Pd4Zn (R-3m, No. 166) | r²SCAN+rVV10 | theoretical band gap E_g: 0.00 eV
SrSnTeO6 (P312), start: r²SCAN | GW (G0W0 from r²SCAN) | theoretical band gap E_g: 5.60 eV
ThSiO4 (P21/c) | HSE06 | theoretical band gap E_g: 6.96 eV
pyroxene-type BiGaO3 | DD-RSH-CAM with spin-orbit coupling | theoretical band gap E_g: 3.68 eV
NiIrCl6 (C2, No. 5) | HSE06 | theoretical band gap E_g: 0.37 eV
AlSn16(BF4)7F28 (Cm) | HSE06 | theoretical band gap E_g: 5.14 eV
LuCuS2 (P3m1, No. 156) | HSE06 | theoretical band gap E_g: 2.41 eV
SrIn2Te2Se2 (F222) | HSE06 | theoretical band gap E_g: 2.13 eV
Ni16Ti7SbO32 (P-43m) | HSE06 | theoretical band gap E_g: 1.35 eV
Ag8ScGa7O16 (C2/m) | r²SCANh | theoretical band gap E_g: 2.05 eV
LaV3O9 (C2221, No. 20) | HSEsol | theoretical band gap E_g: 4.25 eV
Na5TlF8 (I-4, No. 82) | HSE06 | theoretical band gap E_g: 5.36 eV
AuSn7Ge16O48 (C2, No. 5) | HSE06 | theoretical band gap E_g: 2.10 eV
NaHgAsO4 (Cmcm, No. 63) | HSE06 | theoretical band gap E_g: 2.33 eV
Cu3PS4 (Pmn21) | HSE06 | theoretical band gap E_g: 2.47 eV
Ba2MnI6 (P21/c) | r²SCAN+U+rVV10 | theoretical band gap E_g: 3.42 eV